When BaSr3C8 in C2 is calculated with GGA-PBEsol, the average high-frequency dielectric constant is 3.716 and the polarization-averaged long-wavelength refractive index is 1.928. When CsBrF2 in Pnnm is calculated with r²SCAN, the average high-frequency dielectric constant is 2.274 and the polarization-averaged long-wavelength refractive index is 1.508. When Sr3CaZn2N3Cl3 in Cm is calculated with r²SCAN, the average high-frequency dielectric constant is 4.665 and the polarization-averaged long-wavelength refractive index is 2.160. We ran r²SCAN on MgCdSn2O6 in Pm and found that its average high-frequency dielectric constant is 3.589 and its polarization-averaged long-wavelength refractive index is 1.895.